Q: What does PBEsol give for B2 IrAl in Pm-3m?
A: The bulk modulus B is 249 GPa.

Task: estimate the PBEsol result for LuRu2Ti in Fm-3m.
Answer: speed of sound (longitudinal, polycrystalline) 5.056 km s⁻¹, v_t (polycrystal) 2.621 km s⁻¹ and Debye temperature (elastic) 347.7 K

Task: estimate the SevenNet-l3i5 (machine-learned potential) result for IrRu5 in R32 (remark: without LO-TO splitting).
Answer: highest Γ-point phonon frequency 223 1/cm

Q: What does r2SCAN give for GeSi2Sn in P-4m2 (+2% equibiaxial strain in (001))?
A: The volume per atom is 24.8 Å^3/atom.